Calculated properties

When a Ga atom (bonded to 4 O; 1.68 Å from the defect) at an O vacancy (charge +2; the missing O was bonded to 2 Ga and 2 Zn; nearest metals Ga at 1.7 Å, Zn at 2.1 Å, Ga at 2.5 Å, Zn at 2.7 Å and Ga at 3.1 Å) in InGaZnO4 (amorphous, low density, 4.75 g/cm³) is calculated with HSE06 on r2SCAN geometries (remark: such values missed their lab check; a learned potential made the glass; includes a lasting rearrangement of the glass), the ⁷¹Ga NMR quadrupolar coupling parameter C_Q is 16.6 MHz.

We ran r2SCAN on HSE06 geometries on the C-Mg pair (C(B)–Mg(B)) in hexagonal BN (at the measured lattice, charge -1, spin 1/2, about C1 symmetry, nucleus: B with 3 N at 1.38 to 1.51 Å, 2.59 Å from the atom with the most spin) (remark: this charge is never the stable one) and found that its ¹¹B quadrupolar coupling constant CQ is 3.38 MHz and its Voronoi atomic spin population ρ is 0.037 electrons.

We ran harmonic transition-state theory on optB88-vdW//rev-vdW-DF2 on the reaction Cu(hfac)2* → Cu(hfac)* + hfac* on Al-terminated θ-CuAl2(001) precovered with 21.9 Cu per nm² (1.83 nm² cell, hfac: hexafluoroacetylacetonate) (remark: the same calculation in rev-vdW-DF2 missed its lab check on clean surfaces' barriers; the surface itself rearranges; the layer rearranges into a lower form than its reference; it may split as it lands; counts from the reactant's rearranged layer; the layer is metastable; only an estimate, as no saddle converged; may be too fast, as any rise to the separated fragments isn't counted) and found that its base-10 logarithm of the forward reaction rate constant in s⁻¹ at 200 °C is 6.8, its base-10 logarithm of the forward reaction rate constant in s⁻¹ at 300 °C is 7.8 and its base-10 logarithm of the forward reaction rate constant in s⁻¹ at 400 °C is 8.5.

When cleavage of NH3* into NH2* and H* on CsCl-structured RuSi(110) with Ru/Si termination and 6.2 preadsorbed N per nm² (supercell area of 0.97 nm²) is calculated with optB88-vdW//rev-vdW-DF2 (remark: the same calculation in rev-vdW-DF2 missed its lab check on clean surfaces' barriers; the surface itself rearranges; an adsorbed state may be short-lived), the transition-state energy relative to the separately adsorbed products is 0.78 eV.

When Co on Ti's site in rutile TiO2 (space group P42/mnm) (charge -1, spin 2, about D2h symmetry, nucleus: Ti with 6 O at 1.90 to 1.99 Å, 2.93 Å from the atom with the most spin, mean of 2 alike) is calculated with PBEsol on HSE06 geometries (remark: the ground state is unsure), the Voronoi atomic spin population ρ is 0.003 electrons.

When an ordered monolayer of the phosphonic acid C12H11O3P (R-PO(OH)2 → RPO3H* + ½ H2, R = biphenyl-4-yl) on clean tantalum (110) surface (5.21 molecules/nm², 2 per cell) is calculated with optB88-vdW on rev-vdW-DF2 geometries (remark: this kind of calculation missed its lab check; such changes were mostly too negative; noisy by about 0.05 eV; a proton has passed between the heads, so the equation gives their average form), the ΔWF upon coating is -2.74 eV.

We ran optB88-vdW on rev-vdW-DF2 geometries on an ordered monolayer of the aminosilane C16H34F3NSi (O-H* + R-SiMe2(NMe2) → O-SiMe2R* + HNMe2, R = 12,12,12-trifluorododecyl) on hydroxylated α-Al2O3(0001) slab with 15.3 bridging OH per nm² of surface (2.04 molecules/nm², 2 per cell) (remark: this kind of calculation missed its lab check; such changes were mostly too negative) and found that its coating-induced vacuum level shift without band bending is 0.67 eV.

We ran r2SCAN on Co on Zn's site in wurtzite ZnO (space group P63mc) (charge +1, 4 unpaired electrons) and found that its minimum principal value of the onsite force-constant tensor Φii of the cobalt atom is 13.0 eV/Å², its intermediate principal on-site spring constant k_mid of cobalt is 13.1 eV/Å² and its on-site spring constant k_max of cobalt in the direction of greatest stiffness is 22.1 eV/Å².

When an O atom (neighbours Ga at 1.82 Å (which has 4 O), In at 2.15 Å (6 O), In at 2.36 Å (6 O)) in amorphous In-Ga-Zn-O (In:Ga:Zn = 3:2:1) (sample 7, generated by quenching, no defect introduced, smeared by 1 eV, energy axis anchored to the peak position measured for ZnO) is calculated with r2SCAN with half a core hole (remark: not checked against measurements; a learned potential made the glass), the maximum cross-section σ_max of the 1st of 4 O K-edge absorption peaks is 1.24 Mb, the O K-edge XAS peak cross-section (peak 2 of 4) is 0.82 Mb, the O K-edge NEXAFS cross section at the 3rd of 4 maxima is 0.74 Mb and the oxygen K-edge X-ray absorption cross section at peak 4 of 4 is 0.46 Mb.

We ran PBEsol on HSE06 geometries on interstitial W in wurtzite GaN (space group P63mc) (charge +2, spin 1, about Cs symmetry, nucleus: W with 4 N at 1.96 to 2.54 Å and 1 Ga at 2.38 Å, part of the defect and with the most spin) and found that its Voronoi atomic spin population ρ is 1.321 electrons.

When the bond-breaking step that turns adsorbed SiHI2 into adsorbed SiHI plus iodine adatom on Si/Ti-terminated Ti5Si3(0001) is calculated with harmonic transition-state theory on optB88-vdW//rev-vdW-DF2 (remark: the same calculation in rev-vdW-DF2 missed its lab check on barriers; the program warned about an electronic state; further bonds break past the saddle), the base-10 logarithm of the forward reaction rate constant in s⁻¹ at 200 °C is 4.0, the base-10 logarithm of the forward reaction rate constant in s⁻¹ at 300 °C is 5.5, the base-10 logarithm of the forward reaction rate constant in s⁻¹ at 400 °C is 6.6 and the base-10 logarithm of the per-site reverse rate constant in s⁻¹ at 300 °C and unit coverages is -5.8.

We ran optB86b-vdW on a bilayer of α-In2Se3-type In2Te3 (fourfold side down) sliding from AbBcA BcCaB to AbBcA CaAbC stacking (registry given bottom first, anions in caps) (remark: not checked against measurements; rough, as the gap is nearly or fully closed; a layer's own planes slip at some shifts, so it may keep its form only by symmetry; sensitive to the choice of valence shells) and found that its interlayer binding energy (in AbBcA BcCaB stacking) is 20.61 meV/Å².